{"formula": "Ca2NF", "sg": "Fd-3m", "xc": "HSE06", "electron effective mass m* [m_0]": 0.43}
{"formula": "Mg3Ti4Al", "sg": "P4/mmm", "xc": "r2SCAN", "formation enthalpy [eV atom⁻¹]": 0.10}
{"formula": "Pt2AgB", "sg": "P-3m1", "xc": "HSE06", "wavenumber of the lowest-lying optical phonon at the Brillouin zone centre (negative if imaginary) [cm-1]": 88.84}
{"formula": "VRh3", "sg": "Pm-3m", "case": "+0.75% uniaxial strain along [111]", "xc": "OFR2", "near-Fermi-level density of states (DOS, window half-width ≈ 0.2 eV) [states/eV per atom]": 0.578, "average band velocity magnitude at EF [10⁵ m/s]": 4.920, "E_strained − E_unstrained [meV per atom]": 1.136, "σ_uniaxial (tensile > 0) [GPa]": 3.783}
{"formula": "monoclinic Ba2CN2Cl2", "sg": "C2/m", "xc": "PBEsol", "formation enthalpy [eV atom⁻¹]": -1.65}
{"formula": "tetragonal CuGa2AsSe2", "sg": "I-4m2", "case": "lattice parameters set to CuGa2AsTe2 values", "xc": "PBEsol", "theoretical E_gap [eV]": 0.00}
{"formula": "orthorhombic PtAu5", "sg": "Cmmm", "case": "-2.4% (100) biaxial strain", "xc": "HSE06", "average volume per atom [Å3/atom]": 17.0}
{"formula": "cubic HfRe", "sg": "Pm-3m", "xc": "r²SCAN+SOC", "near-Fermi-level density of states (DOS, window half-width ≈ 0.2 eV) [states/eV per atom]": 0.711, "average band velocity magnitude at EF [10⁵ m/s]": 6.668, "Drude plasma energy ħω_p averaged over directions [eV]": 7.412, "direction-averaged ρλ [10⁻¹⁶ Ω m²]": 7.174}
{"formula": "orthorhombic PbZn3Te2Se2", "sg": "Cmm2", "xc": "PBEsol+D3", "formation enthalpy [eV atom⁻¹]": -0.37}
{"formula": "tetragonal KSr2NSe", "sg": "P4/mmm", "xc": "PET-OMAD-S (machine-learned potential)", "Hill shear modulus [GPa]": 31.86, "Young's modulus (Voigt–Reuss–Hill average) [GPa]": 74.59, "C11 [GPa]": 109.5, "C12 [GPa]": 15.34, "C13 [GPa]": 2.80, "C33 [GPa]": 83.90}
{"formula": "tetragonal CHN", "case": "at p = 4.5 GPa", "xc": "HSE06+D3", "theoretical direct band gap [eV]": 7.575}
{"formula": "1T-HfS2", "sg": "P-3m1", "case": "+0.75% (0001) biaxial strain", "xc": "GW (G0W0@r²SCAN)", "theoretical direct band gap [eV]": 3.120}